DFT results

TiSi3O8 [C2/m] was studied in B3LYP, where its computed smallest direct gap equals 3.847 eV. Within vdW-DF-cx, CdSnO$_3$ [C2/m] (remark: doubtful: it includes the strain energy of another functional's geometry) is found to have an E$_{form}$ of -1.48 eV per atom.